DFT results

We ran rev-vdW-DF2 on the band of the O-H stretch of weakly hydrogen-bonded OH bonded to Si (the lower in wavenumber of 2 such; one mode per cell) at the reacting site before the step O-H* + Ir(EtCp)(cod) → O-Ir(cod)* + EtCpH (cod = 1,5-cyclooctadiene) on SiO$_{2}$(101) (α-cristobalite, 4.9 single silanols/nm²) (slab model with a cell area of 1.6 nm²) and found that its mean length of the stretching bonds is 0.981 Å.
We ran r2SCAN meta-GGA on an O atom (bonded to 2 In and 1 Ga; 3.46 Å from the defect) at an O vacancy holding two H (charge 0; as one H on metal and a hydroxyl; the missing O was bonded to 2 In and 1 Ga; nearest metals Ga at 1.9 Å, In at 2.3 Å, In at 2.5 Å, Zn at 3.2 Å and Zn at 3.8 Å) in amorphous In-Ga-Zn oxide (In:Ga:Zn = 5:1:6) (remark: not checked against measurements; a learned potential made the glass; it may ionize in a larger cell; with the core hole its sign may differ) and found that its initial-state O 1s binding-energy shift (relative to its element's mean in the defect-free film) is 0.29 eV and its initial-state O 1s binding-energy shift (relative to the same atom without the defect) is 0.33 eV.
We ran r2SCAN-D4//ωB97X-D3(BJ) on the gas-phase protolysis Rh(CH2CHCH2)(CO)2 + PH3 → Rh(PH2)(CO)2 + CH3CHCH2 (remark: the same calculation in ωB97M-V missed its lab check on transition metals' reaction enthalpies) and found that its reaction enthalpy at 298 K is 67.3 kJ/mol.
When hydrogen interstitial (H_i) in amorphous In-Mg oxide with In:Mg = 5:1 (sample #4, 145 atoms) is calculated with HSE06 hybrid DFT (remark: a learned potential made the glass; not checked against measurements; the RPA puts such levels lower in energy), the transition level below conduction band (+1/-1, between each charge's most stable site, counting only the hydride at -1) is -1.18 eV and the transition level below conduction band (+1/-1, between each charge's most stable site) is -0.77 eV.
We ran transition-state theory on RPBE with r2SCAN+rVV10's prefactor on an isolated Hf adatom at the B-type step (triangular microfacet) on Al(111) (remark: the same calculation in r2SCAN+rVV10 missed its lab check on barriers; the adatom is metastable, as it's lower once it enters or rearranges the surface; the prefactor is assumed, and may be tenfold off) and found that its rate per path of hopping along the step's foot (25 °C) is 1.5e+09 s⁻¹, its rate per path of hopping along the step's foot (100 °C) is 6.3e+09 s⁻¹, its rate per path of hopping along the step's foot (250 °C) is 3.2e+10 s⁻¹ and its rate per path of hopping along the step's foot (400 °C) is 7.9e+10 s⁻¹.
We ran HSE06 hybrid DFT on the vacancy–In complex ($\mathrm{Va_{O}}$–$\mathrm{In_{Zn}}$) in wurtzite zinc(II) oxide (No. 186) (lowest-energy configuration for each charge state) (remark: the pair may not be bound; not checked against measurements) and found that its change in formation energy at a hydrostatic volume change of -1.5% (charge +3, Fermi level at the valence band top) is 351 meV, its change in formation energy at a hydrostatic volume change of +1.5% (charge +3, Fermi level at the valence band top) is -353 meV, its change in formation energy at -2% biaxial strain in the (001) plane (charge +3, Fermi level at the valence band top) is 659 meV, its change in formation energy at +2% biaxial strain in the (001) plane (charge +3, Fermi level at the valence band top) is -722 meV, its change in formation energy at -1% strain under uniaxial stress along [100] in the most favourable orientation (charge +3, Fermi level at the valence band top) is 143 meV and its change in formation energy at +1% strain under uniaxial stress along [100] in the most favourable orientation (charge +3, Fermi level at the valence band top) is -52 meV.
We ran harmonic transition-state theory on r2SCAN+rVV10//rev-vdW-DF2 on SiBr$_{2}$N(CH$_{3}$)$_{2}$* → SiBrN(CH$_{3}$)$_{2}$* + Br* on Si-terminated HfSi(210) (b < c < a) (remark: the same calculation in rev-vdW-DF2 missed its lab check on barriers; a bond is so stretched that an adsorbate may be little more than its pieces; no saddle was found on the path) and found that its log10 of the forward rate constant in s⁻¹ (200 °C) is 13.0, its log10 of the forward rate constant in s⁻¹ (300 °C) is 13.0 and its log10 of the forward rate constant in s⁻¹ (400 °C) is 13.1.
We ran r2SCAN meta-GGA on an O atom (bonded to 2 Ga and 1 Zn; 3.47 Å from the defect) at interstitial H (charge +1; as a hydroxyl; nearest metals Zn at 2.4 Å, In at 2.7 Å, In at 2.8 Å, Zn at 2.9 Å and Ga at 3.2 Å) in amorphous In-Ga-Zn oxide (In:Ga:Zn = 1:4:1) (remark: not checked against measurements; a learned potential made the glass; without the cell's charged background, about 0.2 eV higher per unit of positive charge; with the core hole its sign may differ) and found that its initial-state O 1s binding-energy shift (relative to its element's mean in the defect-free film) is -0.23 eV and its initial-state O 1s binding-energy shift (relative to the same atom without the defect) is 0.07 eV.
We ran r2SCAN+rVV10 on r2SCAN geometries on the recoil ejection of Br from the surface of amorphous HfO$_{2}$ with 6.7 OH per 100 Å², then with 3.3 OH per 100 Å² replaced by Br (outward normal impulse on the bromine atom, bound to the surface via 2 hafnium neighbors and recessed 2.00 Å from the highest atom, 1.19 nm² simulation cell at 0 K) (remark: not checked against measurements; a learned potential made the glass) and found that its frozen-atom removal energy (to take neutral Br far away with every atom frozen) is 5.34 eV.
We ran r2SCAN+rVV10 on the reaction Si-N + H2 → Si-H + H-N of one molecule with one Si-N bond in Hf$_{2}$Si$_{2}$O$_{5}$N$_{2}$ with an amorphous structure (at one 1.71 Å bond picked for a low transition state, with the attacked Si bonded to 2 O and 2 N, and the leaving N to 1 Si and 3 Hf at angles of 84°, 123° and 134° to the bond, at the transition state) (remark: a learned potential made the glass; other bonds change too; the attacked bond doesn't fully break; a higher saddle may lie on the way) and found that its Bader charge of the attacked Si is 3.15 e, its Bader charge of the leaving N is -1.76 e, its Bader charge of the molecule's attacking H is -0.61 e and its Bader charge of the transferred H is 0.38 e.
We ran r2SCAN+rVV10 on a C atom (bonded to 3 H and C; one of 8 alike) of intact adsorbed Hf(NEt2)4 on a-Al$_{2}$O$_{3}$ (7.2 OH/nm²) (at a coverage of 0.45/nm²) (remark: one small patch, and a learned potential made the glass; the surface is metastable, as it has a lower form; at best metastable, as a reacted form is lower) and found that its bond length C-H is 1.09 Å, its bond length C-C is 1.52 Å and its height above the adsorbate-free surface's top heavy atom is 1.8 Å.
When the reaction SiHCH2CHCH2* → CH2CHCH2* + SiH* on Co/Si-terminated CoSi2(110) is calculated with r2SCAN+rVV10//rev-vdW-DF2 (remark: the same calculation in rev-vdW-DF2 missed its lab check; the surface itself rearranges), the activation barrier from the adsorbed reactant is 1.14 eV.
When a Ga atom (neighbours O at 1.81, 1.82 and 1.88 Å; H at 1.60 Å; nearest metal Ga at 3.14 Å; 1.6 Å from the defect) at interstitial H (charge -1; as H on metal; nearest metals Ga at 1.6 Å, Zn at 1.7 Å, Zn at 2.7 Å, Ga at 2.7 Å and Ga at 3.2 Å) in Ga-Zn-O in the amorphous phase (Ga:Zn at. ratio 1:1) is calculated with r2SCAN meta-GGA (remark: such values missed their lab check; a learned potential made the glass; usually not the lowest form at this charge; includes a lasting rearrangement of the glass; the sign means little, as η is near 1), the quadrupole coupling C_Q of ⁷¹Ga is 13.2 MHz and the field-gradient asymmetry η is 0.93.
When an O atom (bonded to 3 Ga; 3.27 Å from the defect) at interstitial H (charge +1; as a hydroxyl; nearest metals Ga at 2.4 Å, Zn at 2.5 Å, Zn at 2.6 Å, Ga at 2.7 Å and Ga at 3.0 Å) in Ga-Zn-O in the amorphous phase (Ga:Zn at. ratio 2:1) is calculated with r2SCAN meta-GGA (remark: such values missed their lab check; a learned potential made the glass; includes a lasting rearrangement of the glass), the quadrupole coupling C_Q of ¹⁷O is 5.60 MHz and the field-gradient asymmetry η is 0.07.
When the reaction Si3H8* → SiH3SiH2SiH2* + H* on Ni/Si-terminated NiSi(111) precovered with 1.9 (EtCp) per nm² (1.54 nm² cell) is calculated with rev-vdW-DF2 (remark: this method missed its lab check on clean surfaces' barriers; a lower path, on which other bonds change too, may exist; the clean surface's value is doubtful; the clean surface's cell may differ in width), the energy of the transition state less that on the clean surface, both relative to the gas is 0.65 eV.
We ran RPBE at r2SCAN's lattice on Mg on Al's site next to N on O's site in rhombohedral LaAlO3 (R-3c) (charge +2, C1 symmetry) and found that its mean distance from N to 2 O neighbours (for the defect's N) is 1.498 Å.